Sn6 supported on H-capped Si(111), with a single H atom per top-layer Si atom, lowest form found, unreacted with the surface by rev-vdW-DF2 (remark: the same calculation in r2SCAN+rVV10 missed its lab check; rests on an intact structure that is metastable against reacting with the surface) → ΔE for detaching one adatom to infinite separation on the surface 2.73 eV, splitting energy into 4-atom + 2-atom adsorbed clusters 3.34 eV, splitting energy into 3-atom + 3-atom adsorbed clusters 3.62 eV
4 Al atoms clustered on an α-cristobalite SiO$_{2}$(101) surface having 4.9 single surface hydroxyls (one OH per Si) per nm², lowest form found, unreacted with the surface by PBEsol (remark: the same calculation in r2SCAN+rVV10 missed its lab check; may include a change of the surface itself; rests on an intact structure that is metastable against reacting with the surface) → ΔE for detaching one adatom to infinite separation on the surface 1.72 eV